| Crystal | Space group | System | lab value | Theory | Remark | Result |
|---|---|---|---|---|---|---|
| LaAl2Si2 | P-3m1 | (0001) surface, slab: large | - | RPBE | - | chlorine adsorption energy calculated with the RPBE functional -1.385 eV |
| (130) Zr4GeN2 surface | #63 | - | - | DFT-r2SCAN | - | E_surf 1.51 J/m2 |
| SrAuIn3 | #107 | neutral Sr vacancy (V_Sr), Sr-rich | - | DFT-r2SCAN | - | energy of formation 3.13 eV |
| Cs6SBr4 | #167 | - | - | r²SCAN+rVV10 | - | mean atomic volume 44.6 Å3/atom |
| CaGa2As2O7 | #155 | - | - | DFT-HSE06 | - | calculated bandgap 5.28 eV |
| (10-11) Ca3Pd2 surface | #148 | - | - | r²SCAN+rVV10 | - | E_surf 0.80 J/m2 |
| SnO2 | #154 | - | SnO2 (P42/mnm): band gap 3.6 eV (n-type) | DFT-HSE06 | - | calculated E_g^dir 3.48 eV |
| (01-11) W2Al surface | #164 | - | - | DFT-r2SCAN | on (01−11), next to W, at a higher saddle than the lowest, with the bond at 1.20 Å | r²SCAN transition state energy for dissociative chemisorption of N2 -0.347 eV |